Relaxed structures from a DFT study of a neutral Pb atom on Si's site in clean Si(001)-2×1, strained by −3.0% in its plane

They can include metastable forms and reference structures, such as a clean host or a free molecule. Learned potentials proposed many of the starting structures, and made any amorphous part.

A slab (H32PbSi223), relaxed in r2SCAN+rVV10 with the first 64 atoms held:
256
Lattice="14.9135 0 0 0 14.9135 0 0 0 32.5" pbc="T T F"
H 1.111 1.864 6
H 2.618 1.864 6
H 4.839 1.864 6
H 6.346 1.864 6
H 8.568 1.864 6
H 10.074 1.864 6
H 12.296 1.864 6
H 13.803 1.864 6
H 1.111 5.593 6
H 2.618 5.593 6
H 4.839 5.593 6
H 6.346 5.593 6
H 8.568 5.593 6
H 10.074 5.593 6
H 12.296 5.593 6
H 13.803 5.593 6
H 1.111 9.321 6
H 2.618 9.321 6
H 4.839 9.321 6
H 6.346 9.321 6
H 8.568 9.321 6
H 10.074 9.321 6
H 12.296 9.321 6
H 13.803 9.321 6
H 1.111 13.049 6
H 2.618 13.049 6
H 4.839 13.049 6
H 6.346 13.049 6
H 8.568 13.049 6
H 10.074 13.049 6
H 12.296 13.049 6
H 13.803 13.049 6
Si 0 1.864 6.993
Si 3.728 1.864 6.993
Si 7.457 1.864 6.993
Si 11.185 1.864 6.993
Si 0 5.593 6.993
Si 3.728 5.593 6.993
Si 7.457 5.593 6.993
Si 11.185 5.593 6.993
Si 0 9.321 6.993
Si 3.728 9.321 6.993
Si 7.457 9.321 6.993
Si 11.185 9.321 6.993
Si 0 13.049 6.993
Si 3.728 13.049 6.993
Si 7.457 13.049 6.993
Si 11.185 13.049 6.993
Si 0 0 8.38
Si 3.728 0 8.38
Si 7.457 0 8.38
Si 11.185 0 8.38
Si 0 3.728 8.38
Si 3.728 3.728 8.38
Si 7.457 3.728 8.38
Si 11.185 3.728 8.38
Si 0 7.457 8.38
Si 3.728 7.457 8.38
Si 7.457 7.457 8.38
Si 11.185 7.457 8.38
Si 0 11.185 8.38
Si 3.728 11.185 8.38
Si 7.457 11.185 8.38
Si 11.185 11.185 8.38
Si 1.864 0 9.768
Si 5.592 0 9.775
Si 9.322 0 9.768
Si 13.05 0 9.775
Si 1.865 3.73 9.769
Si 5.582 3.711 9.76
Si 9.331 3.711 9.753
Si 13.048 3.73 9.777
Si 1.865 7.457 9.77
Si 5.594 7.457 9.773
Si 9.32 7.457 9.766
Si 13.049 7.457 9.777
Si 1.865 11.184 9.769
Si 5.582 11.203 9.76
Si 9.331 11.203 9.753
Si 13.048 11.184 9.777
Si 5.565 5.57 11.138
Si 9.349 5.57 11.124
Si 5.565 9.344 11.137
Si 9.349 9.344 11.124
Si 1.864 1.864 11.156
Si 5.593 1.861 11.173
Si 9.321 1.86 11.16
Si 13.05 1.864 11.169
Si 1.865 5.593 11.16
Si 13.048 5.594 11.174
Si 1.865 9.32 11.16
Si 13.048 9.32 11.174
Si 1.864 13.049 11.156
Si 13.05 13.049 11.17
Si 5.593 13.053 11.174
Si 9.321 13.053 11.16
Si 7.464 5.429 12.433
Si 7.464 9.484 12.433
Si 7.464 1.84 12.561
Si 0.008 1.864 12.556
Si 3.719 1.863 12.556
Si 11.179 1.863 12.556
Si 0.008 5.593 12.559
Si 3.72 5.591 12.563
Si 11.176 5.592 12.564
Si 0.007 9.32 12.559
Si 3.721 9.323 12.563
Si 11.176 9.322 12.564
Si 0.008 13.049 12.556
Si 3.719 13.051 12.556
Si 7.465 13.072 12.561
Si 11.179 13.051 12.556
Si 0.009 -0.001 13.948
Si 11.168 0 13.95
Si 0.018 3.728 13.949
Si 3.716 3.725 13.949
Si 7.475 3.69 13.949
Si 11.18 3.725 13.95
Si 0.018 11.185 13.95
Si 3.716 11.189 13.95
Si 7.475 11.222 13.949
Si 11.18 11.189 13.95
Si 3.71 0.001 13.95
Si 7.466 0 13.959
Si 0.009 7.456 13.951
Si 3.67 7.457 13.955
Pb 7.469 7.456 13.97
Si 11.205 7.457 13.959
Si 5.584 0 15.319
Si 13.045 0 15.316
Si 5.594 3.731 15.312
Si 13.057 3.728 15.318
Si 13.067 7.457 15.321
Si 5.594 11.182 15.312
Si 13.057 11.186 15.318
Si 1.858 0 15.368
Si 9.319 0 15.371
Si 1.868 3.728 15.37
Si 9.331 3.731 15.366
Si 1.836 7.457 15.374
Si 1.868 11.186 15.37
Si 9.331 11.182 15.366
Si 5.411 7.457 15.46
Si 9.493 7.457 15.516
Si 5.591 1.867 16.699
Si 13.051 1.863 16.699
Si 5.563 5.559 16.745
Si 13.051 5.589 16.703
Si 13.051 9.324 16.703
Si 5.563 9.354 16.746
Si 5.59 13.046 16.698
Si 13.05 13.05 16.699
Si 1.864 1.864 16.771
Si 9.324 1.867 16.771
Si 1.864 5.59 16.775
Si 9.354 5.559 16.821
Si 1.864 9.324 16.776
Si 9.354 9.355 16.821
Si 9.323 13.047 16.77
Si 1.863 13.05 16.771
Si 3.763 1.863 18.129
Si 7.421 1.868 18.124
Si 11.225 1.862 18.129
Si 14.877 1.866 18.128
Si 7.422 5.593 18.133
Si 14.878 5.588 18.13
Si 7.422 9.322 18.134
Si 14.878 9.327 18.131
Si 7.421 13.046 18.123
Si 14.877 13.049 18.128
Si 3.763 13.05 18.129
Si 11.224 13.05 18.129
Si 3.744 5.57 18.164
Si 11.248 5.569 18.165
Si 3.743 9.343 18.164
Si 11.248 9.343 18.164
Si 3.809 0 19.523
Si 7.424 0 19.51
Si 11.268 -0.001 19.523
Si 14.881 0.001 19.516
Si 3.747 3.711 19.542
Si 7.377 3.727 19.524
Si 11.236 3.709 19.543
Si 14.832 3.726 19.528
Si 3.807 7.457 19.528
Si 7.424 7.457 19.521
Si 11.273 7.456 19.53
Si 14.88 7.457 19.514
Si 3.746 11.204 19.543
Si 7.376 11.187 19.524
Si 11.236 11.203 19.543
Si 14.832 11.19 19.528
Si 1.886 0.002 20.802
Si 1.829 3.72 20.819
Si 9.299 3.722 20.801
Si 1.884 7.458 20.802
Si 9.348 7.454 20.8
Si 1.828 11.198 20.82
Si 9.299 11.185 20.8
Si 9.344 14.911 20.795
Si 5.628 0.001 21.012
Si 13.086 0 21.019
Si 5.561 3.726 21.019
Si 13.029 3.718 21.037
Si 5.625 7.457 21.017
Si 13.088 7.457 21.022
Si 5.561 11.189 21.019
Si 13.029 11.196 21.037
Si 1.858 1.857 22.184
Si 9.32 1.858 22.171
Si 1.862 5.595 22.174
Si 9.323 5.589 22.168
Si 1.862 9.322 22.173
Si 9.322 9.319 22.168
Si 9.321 13.049 22.169
Si 1.857 13.061 22.186
Si 5.595 1.862 22.443
Si 5.593 5.592 22.442
Si 13.054 5.593 22.449
Si 5.593 9.322 22.442
Si 13.054 9.321 22.448
Si 5.595 13.053 22.443
Si 13.058 1.855 22.458
Si 13.057 13.058 22.459
Si 3.64 1.743 23.734
Si 11.091 1.745 23.733
Si 7.549 1.982 23.734
Si 0.095 5.473 23.741
Si 7.551 5.475 23.729
Si 3.637 5.713 23.731
Si 11.094 5.714 23.732
Si 3.637 9.204 23.73
Si 11.093 9.205 23.731
Si 0.095 9.436 23.74
Si 7.551 9.441 23.73
Si 7.551 12.935 23.731
Si 3.64 13.174 23.736
Si 11.091 13.174 23.733
Si 0.095 1.971 23.754
Si 0.094 12.938 23.756
Si 8.45 0.002 24.482
Si 2.741 3.728 24.478
Si 10.193 3.731 24.477
Si 0.997 7.454 24.486
Si 8.45 7.458 24.477
Si 2.741 11.188 24.478
Si 10.192 11.189 24.475
Si 1.006 14.911 24.505
Si 3.214 0.002 25.282
Si 10.65 0.003 25.273
Si 0.543 3.728 25.276
Si 7.993 3.731 25.267
Si 3.2 7.458 25.27
Si 10.65 7.46 25.268
Si 0.543 11.181 25.276
Si 7.992 11.187 25.266

A slab (H32PbSi223), relaxed in r2SCAN+rVV10 with the first 64 atoms held:
256
Lattice="14.9135 0 0 0 14.9135 0 0 0 32.5" pbc="T T F"
H 1.111 1.864 6
H 2.618 1.864 6
H 4.839 1.864 6
H 6.346 1.864 6
H 8.568 1.864 6
H 10.074 1.864 6
H 12.296 1.864 6
H 13.803 1.864 6
H 1.111 5.593 6
H 2.618 5.593 6
H 4.839 5.593 6
H 6.346 5.593 6
H 8.568 5.593 6
H 10.074 5.593 6
H 12.296 5.593 6
H 13.803 5.593 6
H 1.111 9.321 6
H 2.618 9.321 6
H 4.839 9.321 6
H 6.346 9.321 6
H 8.568 9.321 6
H 10.074 9.321 6
H 12.296 9.321 6
H 13.803 9.321 6
H 1.111 13.049 6
H 2.618 13.049 6
H 4.839 13.049 6
H 6.346 13.049 6
H 8.568 13.049 6
H 10.074 13.049 6
H 12.296 13.049 6
H 13.803 13.049 6
Si 0 1.864 6.993
Si 3.728 1.864 6.993
Si 7.457 1.864 6.993
Si 11.185 1.864 6.993
Si 0 5.593 6.993
Si 3.728 5.593 6.993
Si 7.457 5.593 6.993
Si 11.185 5.593 6.993
Si 0 9.321 6.993
Si 3.728 9.321 6.993
Si 7.457 9.321 6.993
Si 11.185 9.321 6.993
Si 0 13.049 6.993
Si 3.728 13.049 6.993
Si 7.457 13.049 6.993
Si 11.185 13.049 6.993
Si 0 0 8.38
Si 3.728 0 8.38
Si 7.457 0 8.38
Si 11.185 0 8.38
Si 0 3.728 8.38
Si 3.728 3.728 8.38
Si 7.457 3.728 8.38
Si 11.185 3.728 8.38
Si 0 7.457 8.38
Si 3.728 7.457 8.38
Si 7.457 7.457 8.38
Si 11.185 7.457 8.38
Si 0 11.185 8.38
Si 3.728 11.185 8.38
Si 7.457 11.185 8.38
Si 11.185 11.185 8.38
Si 1.864 0 9.768
Si 5.592 0 9.775
Si 9.321 0 9.768
Si 13.049 0 9.775
Si 1.865 3.73 9.769
Si 5.583 3.711 9.76
Si 9.331 3.711 9.752
Si 13.049 3.73 9.777
Si 1.865 7.457 9.77
Si 5.594 7.457 9.773
Si 9.319 7.457 9.766
Si 13.048 7.457 9.777
Si 1.865 11.184 9.769
Si 5.583 11.202 9.76
Si 9.331 11.203 9.752
Si 13.049 11.183 9.777
Si 5.564 5.57 11.137
Si 9.349 5.57 11.124
Si 5.564 9.343 11.138
Si 9.349 9.344 11.124
Si 1.863 1.864 11.156
Si 5.593 1.861 11.174
Si 9.32 1.861 11.16
Si 13.05 1.864 11.17
Si 1.864 5.593 11.16
Si 13.048 5.594 11.174
Si 1.864 9.32 11.16
Si 13.048 9.32 11.175
Si 1.863 13.049 11.156
Si 13.05 13.049 11.17
Si 5.593 13.053 11.173
Si 9.321 13.053 11.16
Si 7.464 5.429 12.433
Si 7.464 9.483 12.433
Si 7.465 1.84 12.561
Si 0.008 1.864 12.556
Si 3.719 1.863 12.556
Si 11.178 1.863 12.556
Si 0.007 5.593 12.559
Si 3.721 5.591 12.563
Si 11.176 5.592 12.564
Si 0.008 9.32 12.558
Si 3.72 9.323 12.563
Si 11.175 9.322 12.564
Si 0.008 13.049 12.556
Si 3.719 13.051 12.556
Si 7.465 13.072 12.561
Si 11.179 13.051 12.556
Si 0.018 0 13.949
Si 3.719 0.001 13.949
Si 11.177 0 13.949
Si 0.009 3.728 13.949
Si 7.466 3.691 13.949
Si 0.009 11.185 13.949
Si 7.466 11.222 13.949
Si 7.475 0 13.959
Si 3.707 3.725 13.95
Si 11.171 3.725 13.95
Si 0.019 7.456 13.951
Si 3.68 7.457 13.955
Pb 7.484 7.456 13.97
Si 11.214 7.457 13.959
Si 3.707 11.189 13.95
Si 11.171 11.189 13.95
Si 5.595 0 15.319
Si 13.055 0 15.316
Si 5.584 3.731 15.313
Si 13.047 3.728 15.318
Si 13.077 7.457 15.321
Si 5.584 11.182 15.313
Si 13.047 11.185 15.318
Si 1.869 0 15.368
Si 9.331 0 15.371
Si 1.857 3.728 15.37
Si 9.319 3.732 15.366
Si 1.849 7.457 15.374
Si 1.857 11.185 15.37
Si 9.319 11.182 15.366
Si 5.424 7.457 15.457
Si 9.507 7.457 15.519
Si 5.591 1.867 16.698
Si 13.05 1.863 16.699
Si 5.562 5.561 16.745
Si 13.05 5.59 16.702
Si 13.05 9.324 16.703
Si 5.563 9.353 16.745
Si 5.591 13.046 16.698
Si 13.05 13.05 16.698
Si 1.864 1.864 16.771
Si 9.323 1.867 16.771
Si 1.864 5.589 16.776
Si 9.353 5.558 16.822
Si 1.864 9.324 16.776
Si 9.353 9.355 16.822
Si 1.863 13.05 16.771
Si 9.323 13.046 16.771
Si 3.763 1.867 18.129
Si 7.421 1.864 18.124
Si 11.225 1.866 18.13
Si 14.877 1.862 18.128
Si 7.42 5.597 18.133
Si 14.877 5.592 18.13
Si 7.421 9.317 18.134
Si 14.877 9.323 18.131
Si 3.763 13.046 18.128
Si 11.225 13.046 18.129
Si 7.42 13.05 18.123
Si 14.877 13.053 18.127
Si 3.743 5.567 18.164
Si 11.248 5.565 18.165
Si 3.743 9.347 18.164
Si 11.247 9.347 18.166
Si 3.761 0 19.513
Si 7.375 0 19.518
Si 11.221 -0.001 19.514
Si 14.832 0 19.524
Si 7.424 3.727 19.516
Si 14.879 3.726 19.519
Si 3.759 7.457 19.521
Si 7.376 7.457 19.529
Si 11.225 7.456 19.521
Si 14.832 7.457 19.523
Si 7.424 11.187 19.516
Si 14.879 11.189 19.519
Si 3.795 3.71 19.551
Si 11.285 3.709 19.552
Si 3.795 11.204 19.55
Si 11.285 11.204 19.552
Si 1.84 0.001 20.801
Si 1.875 3.719 20.818
Si 9.345 3.725 20.801
Si 1.838 7.458 20.804
Si 9.301 7.455 20.8
Si 1.875 11.198 20.818
Si 9.345 11.187 20.801
Si 9.298 14.911 20.795
Si 5.559 0 21.012
Si 13.017 -0.001 21.019
Si 5.628 3.726 21.02
Si 13.097 3.718 21.037
Si 5.557 7.457 21.018
Si 13.02 7.456 21.021
Si 5.628 11.19 21.02
Si 13.097 11.196 21.038
Si 1.854 1.857 22.183
Si 9.32 1.86 22.168
Si 1.861 5.594 22.175
Si 9.322 5.59 22.17
Si 1.86 9.323 22.173
Si 9.322 9.32 22.167
Si 1.855 13.06 22.185
Si 9.319 13.051 22.171
Si 5.594 1.861 22.444
Si 5.593 5.592 22.443
Si 13.054 5.593 22.449
Si 5.593 9.322 22.442
Si 13.054 9.32 22.449
Si 5.594 13.053 22.444
Si 13.058 1.854 22.459
Si 13.058 13.059 22.46
Si 7.551 1.744 23.731
Si 3.637 1.979 23.732
Si 11.091 1.98 23.73
Si 3.637 5.472 23.732
Si 11.093 5.473 23.733
Si 0.095 5.711 23.742
Si 7.55 5.714 23.732
Si 0.095 9.202 23.741
Si 7.551 9.204 23.728
Si 3.635 9.439 23.729
Si 11.092 9.439 23.73
Si 3.638 12.932 23.735
Si 11.091 12.932 23.733
Si 7.549 13.174 23.736
Si 0.095 1.734 23.757
Si 0.095 13.179 23.758
Si 2.74 -0.001 24.49
Si 10.187 0 24.48
Si 0.993 3.725 24.485
Si 8.448 3.73 24.476
Si 2.739 7.456 24.48
Si 10.192 7.456 24.478
Si 0.993 11.187 24.485
Si 8.449 11.188 24.476
Si 0.546 0 25.304
Si 7.989 0.004 25.275
Si 3.196 3.726 25.268
Si 10.649 3.726 25.266
Si 0.542 7.457 25.278
Si 7.991 7.46 25.268
Si 3.196 11.183 25.268
Si 10.649 11.185 25.266
